First-principles data

| compound | theory | remark | electronic reaction energy [eV] | reaction free energy with each gas at 1 bar (200 °C) [eV] | reaction free energy with each gas at 1 bar (300 °C) [eV] | reaction free energy with each gas at 1 bar (400 °C) [eV] |
|---|---|---|---|---|---|---|
| reaction MoH2Cp2(g) + 1/3 NH3(g) → Mo(s) + 1/4 CH2CHCCH(g) + 3 CH3CCH(g) + 1/6 N2(g) | optB88-vdW//rev-vdW-DF2 | this method missed its lab check, putting depositions too far uphill | 4.48 | 2.31 | 1.87 | 1.44 |
| the reaction CoH(PF3)4(g) + 2 SiH2Cl2(g) → CoSi2(s) + 4 PF3(g) + 1/2 H2(g) + 4 HCl(g) | optB88-vdW//rev-vdW-DF2 | this method missed its lab check, putting depositions too far uphill | 3.86 | -0.20 | -0.97 | -1.74 |
| reaction Ni(CH2CHCH2)Cp(g) + 88/5 O3(g) → Ni(s) + 8 CO2(g) + 17/5 H2(g) + 88/5 O2(g) + 8/5 H2O(g) | optB88-vdW//rev-vdW-DF2 | this method missed its lab check, putting depositions too far uphill | -60.80 | -68.84 | -70.47 | -72.08 |
| the reaction Ni(EtCp)2(g) + 2 SiH3N(CH3)2(g) → NiSi2(s) + 2 cyclo[C(CHCH3)CHCHCHCH](g) + 2/7 cyclo[C(CCH2)CHCHCHCH](g) + 2 HCN(g) + 57/7 H2(g) | r2SCAN+rVV10//rev-vdW-DF2 | this method missed its lab check, putting depositions too far uphill | 7.35 | 0.17 | -1.03 | -2.25 |